| Crystal | System | Theory | Remark | Result |
|---|---|---|---|---|
| wz-AlN:Li,P with 12.5% Li and 12.5% P as percentages of all cation sites | stress-free, one quasi-random Al36Li6P6N48 cell, lowest unconstrained path found for polarization reversal in 48 formula units | r2SCAN+rVV10 | not checked against measurements | polarization switching barrier 45.7 meV per formula unit |
| AlN(10-10), with one OH on each top Al and one H on each top N | etch step *NH + HF(g) → F (on 1 Al) + *NH-H (HF splitting its H-F bond), 0.93 nm² cell | r2SCAN+rVV10 | the surface is metastable, as it has a lower form | product-state length of the new N-H bond 1.02 angstrom |